According to r²SCAN+rVV10, a NiSi2(110)/Pca2_1-HfO2(001)/NiSi2(110) heterostructure under short-circuit boundary conditions (8 cation planes thick, fluorite-type NiSi2 strained to fit the film, abrupt single-domain model, polarization counted from cubic fluorite, polarized from bottom to top, with one O moved from the film's outermost layer into the electrode at the top interface, one per 79 Å², neutral cell) (remark: this method missed its lab check; includes a change in the film far from the defect) has a net energy of relocating that O atom into the electrode of 3.33 eV.